Calculated properties

crystal, symmetry, system, functional, result
tetragonal ordered W₀.₅Mo₀.₅O₃, "P4/mmm, tetragonal", -, GGA-PBE, a-axis lattice constant 3.821 angstrom; c-axis lattice parameter 7.642 angstrom; calculated density 5.593 g/cm³; average distance from each atom to its closest neighbor 1.909 angstrom; minimum first-shell distance around Mo 1.907 angstrom; maximum first-shell Mo–neighbour separation r_max 1.910 angstrom
Mo₃AlC₂ MAX phase, -, +1.2% biaxial strain in the (0001) plane, r²SCAN, a-axis lattice constant 3.085 angstrom; c-axis lattice parameter 18.33 angstrom; calculated density 7.447 g/cm³; average distance from each atom to its closest neighbor 2.233 angstrom; minimum first-shell distance around Mo 2.094 angstrom; maximum first-shell Mo–neighbour separation r_max 2.202 angstrom
tetragonal Sc₂GaN₃, "I4/mmm, tetragonal", -2.4% uniaxial strain along [001], GGA-PBEsol, a-axis lattice constant 3.149 angstrom; c-axis lattice parameter 12.84 angstrom; calculated density 5.260 g/cm³; average distance from each atom to its closest neighbor 2.099 angstrom; minimum first-shell distance around N 2.098 angstrom; maximum first-shell N–neighbour separation r_max 2.227 angstrom
monoclinic PdPtCo₂O₄, "C2/m, monoclinic", -1.5% biaxial strain in the (100) plane, GGA-PBEsol, a-axis lattice constant 11.99 angstrom; unit-cell edge length b 2.770 angstrom; c-axis lattice parameter 4.791 angstrom; calculated density 10.18 g/cm³; average distance from each atom to its closest neighbor 1.903 angstrom; minimum first-shell distance around Co 1.871 angstrom
rhombohedral ordered In₀.₅Ga₁.₅O₃, "R3, rhombohedral", -0.75% uniaxial strain along [0001], GGA-PBEsol, a-axis lattice constant 5.145 angstrom; c-axis lattice parameter 13.60 angstrom; calculated density 6.713 g/cm³; average distance from each atom to its closest neighbor 1.955 angstrom; minimum first-shell distance around O 1.928 angstrom; maximum first-shell O–neighbour separation r_max 2.265 angstrom
orthorhombic KTiHf₂O₆, "Amm2, orthorhombic", -, GGA-PBEsol, a-axis lattice constant 8.120 angstrom; unit-cell edge length b 5.610 angstrom; c-axis lattice parameter 5.930 angstrom; calculated density 6.639 g/cm³; average distance from each atom to its closest neighbor 2.055 angstrom
triclinic Ga₂ScAlO₆, "P1, triclinic", -, GGA-PBEsol, a-axis lattice constant 6.159 angstrom; unit-cell edge length b 6.329 angstrom; c-axis lattice parameter 6.652 angstrom; calculated density 4.733 g/cm³; average distance from each atom to its closest neighbor 1.856 angstrom; minimum first-shell distance around Al 1.765 angstrom
trigonal YHfZr₃AlN₂, "P3m1, trigonal", at 10 GPa, GGA-PBEsol, a-axis lattice constant 3.164 angstrom; c-axis lattice parameter 14.94 angstrom; calculated density 7.640 g/cm³; average distance from each atom to its closest neighbor 2.414 angstrom; minimum first-shell distance around N 2.185 angstrom; maximum first-shell N–neighbour separation r_max 2.243 angstrom